Simulation summary

With MACE-MPA-0 (machine-learned potential), we obtain for monoclinic Al₂GaGdO₆ in Cm, no. 8 a heat of formation of -2.9 eV per atom.

With DFT (PBE), we obtain for tetragonal MnNi₂ in I4/mmm, no. 139 an average volume per atom of 12 A^3/atom.